According to r2SCAN, Ga₃Ni₄Sc₂Zn (space group P-4m2, no. 115) has an average volume per atom of 15 Å3/atom.
According to r2SCAN+rVV10, CuFrSe₃U (space group Cmcm, no. 63) has an average volume per atom of 30 Å3/atom.
According to r2SCAN, AmCsO₈W₂ (space group C2/c, no. 15) has an average volume per atom of 14 Å3/atom.
According to r2SCAN, AuCo₂Ta (space group P4/mmm, no. 123) has an average volume per atom of 14 Å3/atom.
At the r2SCAN level, Ag₃Sn₈Sr₃ (space group C2/m, no. 12) shows an average volume per atom of 27 Å3/atom.
According to r2SCAN, Mg4Ir2InSn (space group P-6m2) has an average volume per atom of 19 Å3/atom.
According to r2SCAN, Ni₅P₂Zr (space group Immm, no. 71) has an average volume per atom of 12 Å3/atom.
According to r2SCAN, Bi₄Pd₁₅V (space group P4/mmm, no. 123) has an average volume per atom of 17 Å3/atom.